Cu2InIrO6 (No. 15)
functional: r2SCAN+U
mean Bader charge on copper atoms: 1.08 e
mean Bader charge on indium atoms: 1.94 e
mean Bader charge on iridium atoms: 2.11 e
mean Bader charge on oxygen atoms: -1.04 e

Rb2SeBr4Cl2 (No. 139)
functional: r2SCAN+rVV10 shifted to the HSE06 gap
n⊥c (λ = 589 nm): 2.62
refractive index at 589 nm for light polarized along c: 2.25

CaY5In6 (No. 71)
functional: r2SCAN meta-GGA
Ca-site Vzz: -0.43 ×10²¹ V/m²
Ca quadrupolar asymmetry parameter ηQ: 0.70
magnitude of the Ca quadrupole coupling constant: 0.429 MHz
position of the highest-frequency peak in the calcium NQR spectrum: 0.087 MHz

Ca5Pt2Sb (No. 140)
functional: r2SCAN meta-GGA
K0: 43 GPa

C8H12Cl2N4Zn (No. 2)
functional: r2SCAN+rVV10 shifted to the HSE06 gap
photon energy at which the direct absorption coefficient reaches 1 μm⁻¹: 3.96 eV
calculated absorption onset relative to the band gap: 0.42 eV
photon energy at which the direct absorption coefficient reaches 10 μm⁻¹: 4.45 eV
linear absorption coefficient (direct transitions, 589 nm): 0.00 per μm
photovoltaic efficiency limit of a 0.5 μm film from direct optical transitions: 0.4 %

LaMgBi3 (Pbcm)
functional: r2SCAN+rVV10
average volume per atom: 30.0 A^3/atom

Eu2MgNpO6 (No. 12)
functional: r2SCAN+U
Eu-5d N(EF) per eV per Eu atom: 0.067
Eu-4f N(EF) per eV per Eu atom: 4.63
Np-6d N(EF) per eV per Np atom: 0.018
Np-5f N(EF) per eV per Np atom: 0.17
O-2p N(EF) per eV per O atom: 0.053

NaHgNpBr6 (No. 149)
functional: r2SCAN+U
ΔE_hull: 80 meV per atom
mass density: 5.41 g/cm3

C8H13CuN5O7 (No. 2)
functional: r2SCAN+rVV10
per-atom electron population of the occupied Cu(3d) states: 9.2
centroid of the occupied Cu 3d PDOS (E_VBM = 0): -1.84 eV
per-atom electron population of the occupied C(2p) states: 2.3
centroid of the occupied C 2p PDOS (E_VBM = 0): -5.70 eV
per-atom electron population of the occupied O(2p) states: 4.9
centroid of the occupied O 2p PDOS (E_VBM = 0): -3.91 eV

EuNi2P4 (No. 70)
functional: r2SCAN meta-GGA
closest Ni–P contact distance: 2.19 Å
closest Eu–P contact distance: 3.08 Å

BaIrO3 (No. 186)
functional: r2SCAN meta-GGA
K0: 68 GPa

SiTe2 (No. 14)
functional: r2SCAN+rVV10 shifted to the HSE06 gap
refractive index n at 21° from [100] (λ = 589 nm): 3.03
refractive index for 589 nm light polarised parallel to the b-axis: 3.39
RI at 589 nm (29° from the c axis): 3.54